Calculated properties

The band of the bend of OH bonded to Ta (mixed with the antisymmetric Ta-O stretch of OH bonded to Ta; the 3rd highest in wavenumber of 3 such; one mode per cell) at the reacting site before the step Ta-O-H* + HfCl4 → Ta-O-HfCl3* + HCl (earlier: TaCl5 binds at O-H and loses Cl as HCl, then H2O replaces the grafted group's Cl with OH, releasing HCl (four times)) on α-cristobalite SiO2(101) surface with 4.9 single silanol groups per nm² (cell covering 1.6 square nanometres) was studied in r2SCAN+rVV10 (remark: such values missed their lab check in r2SCAN+rVV10), where its harmonic vibrational frequency equals 541 cm^-1 and its harmonic wavenumber ν̃ of the deuterated analogue (D instead of H) equals 425 cm^-1.